hybrid DFT (HSE06) run on double perovskite La2O6RhZn finished: calculated VBM–CBM gap = 1.47 eV
r²SCAN+U run on CrO4W (P2_1/c) finished: maximum atomic magnetic moment μ_max = 2.48 μB, saturation magnetization = 0.73 T, ferromagnetic stabilization energy relative to the lowest competing magnetic order = 9 meV per magnetic atom
DFT (r2SCAN) run on Bi2Sc3Se (Fddd) finished: volume = 24.8 A^3/atom
hybrid DFT (HSE06) run on ordered InSb0.25As0.25P0.5 (I-4) finished: calculated VBM–CBM gap = 0.75 eV
hybrid DFT (HSE06) run on Mo2S6Si (Aem2) finished: calculated VBM–CBM gap = 2.01 eV
DFT (r2SCAN) run on Ag2Te4O11 (Pmmn) finished: D_calc = 6.16 g cm⁻³, ΔE vs. competing phases = 56 meV atom⁻¹, cohesive energy (E_coh) = 3.54 eV/atom
hybrid DFT (HSE06) run on La2MgO4 (P4/nmm) finished: net spin moment = 0.00 μB/atom
DFT (r2SCAN) run on NbV2Si (P42/mmc) finished: compression modulus = 198 GPa
r²SCAN+rVV10 run on B3Ba4LaO9Te (C222_1) finished: D_calc = 5.30 g cm⁻³, cohesive energy (E_coh) = 6.35 eV/atom
r²SCAN+D4 run on BiH2LiO4 (Pm) finished: compression modulus = 62 GPa
r²SCAN+rVV10 run on CsF4Tl3 (P4/nmm) finished: formation energy from the elements = -2.10 eV/atom
DFT (r2SCAN) run on GaLa2N3 (C2/c) finished: net spin moment = 0.00 μB/atom
RPBE run on Ir2SnSb (P-6m2), (10-10) surface, slab: large finished: RPBE ΔE_ads(*H) = -0.57 eV, RPBE ΔE_ads(*S) = -0.61 eV, RPBE adsorption energy difference E_ads(H) − E_ads(S) = 0.04 eV
hybrid DFT (HSE06) run on NaAgGaAlO4 (Pc) finished: net spin moment = 0.00 μB/atom
DFT (r2SCAN) run on CrGe6Sn6Te13 (R3) finished: volume = 29.7 A^3/atom
r²SCAN+rVV10 run on AsCTh2 (P6_3/mmc) finished: net spin moment = 0.00 μB/atom
r²SCAN, against HSE06's band edges run on orthorhombic CaN2Si, substitutional C on the N site (C_N) finished: position of the defect's donor level below E_CBM = 3.81 eV, dopant acceptor level above the VBM = 1.70 eV, trap depth of the deepest defect level, relative to the nearest band edge = 1.70 eV
DFT (r2SCAN) run on GeMnO4 (Cmmm) finished: volume = 9.3 A^3/atom
r²SCANh run on BeAl7Ta16O48 (Cmmm) (remark: the magnetic order is undecided) finished: maximum atomic magnetic moment μ_max = 0.19 μB, saturation magnetization = 0.02 T, ferromagnetic stabilization energy relative to the lowest competing magnetic order = -7 meV per magnetic atom
r²SCAN+rVV10 run on RbS3Sb (P2_1) finished: shear modulus μ = 11 GPa, Young's modulus = 27 GPa
hybrid DFT (HSE06) run on GdO24Sc14Ti (P1) finished: calculated VBM–CBM gap = 2.45 eV
DFT (r2SCAN) run on BC16Ga15TiV47 (Pmm2), no spin finished: formation energy from the elements = -0.49 eV/atom
r²SCAN+rVV10 run on BiPb2Sr (041) surface (Cmcm) finished: work function = 3.71 eV
DFT (r2SCAN) run on BaLa2Ni3Sn6 (Cmcm) finished: D_calc = 7.40 g cm⁻³, ΔE vs. competing phases = 16 meV atom⁻¹, cohesive energy (E_coh) = 4.25 eV/atom, Fermi-level density of states = 0.46 per eV per atom